Calculated properties

Na2Au (I4/mcm), (101) surface; r2SCAN; surface energy: 0.40 J/m²
Pb3Ti2O7 (I4/mmm), (001) surface; band alignment in G0W0 (on r2SCAN's bands) (remark: the crystal distorts in a learned potential); ionisation energy by G0W0: 5.40 eV; electron affinity by G0W0: 2.57 eV; barrier for holes from silicon by G0W0 at the most stable face: -0.53 eV; limiting barrier from silicon by G0W0: -0.53 eV; barrier for electrons from silicon by G0W0 at the most stable face: 2.05 eV